First-principles data

compound	space group	case	method	result
Al2PdIr2FeTi2	P-4m2, No. 115	Fe(Al)⁰, 32-atom simulation cell	DFT-r2SCAN	average outward movement of the atoms coordinating the defect site -0.006 Å; largest host-atom relaxation distance 0.067 Å
Cd6HgTe7	P1	neutral Cd vacancy (site 4 of 6), 28-atom cell, from the pure elements	DFT-PBEsol	energy of formation 2.41 eV
ordered WSe0.5Te1.5	P2/m, No. 10	2D slab, N = 2 layers	rev-vdW-DF2	calculated minimum direct band gap 1.109 eV
GeSi2	I41/amd, No. 141	(001) slab, H-capped slab of thickness 12.4 Å	DFT-HSE06	film thickness t between the outermost non-hydrogen atom centers 10.98 Å; minimum pair distance r_min (H atoms omitted) 2.361 Å
hafnium molybdenum silicide (HfMoSi4)	P4/mmm, No. 123	(110) slab, 6.8 Å thin film	TM	work function Φ 4.10 eV
aluminum orthoniobate (AlNbO4)	I41md, No. 109	Ge(Al), on 1 of 6 sublattice sites	DFT-r2SCAN	total magnetic moment per cell 1 μB; maximum site-projected spin moment 0.364 μB
ordered Cd0.6Zn0.4Te	Cm, No. 8	(010) slab, 6.7 Å thin film	DFT-HSE06	CBM depth below vacuum 3.37 eV
lithium palladium iodide (Li2PdI6)	P-31m, No. 162	2D slab, 1L nanosheet	r2SCAN+D3(BJ)	VBM depth below vacuum 6.38 eV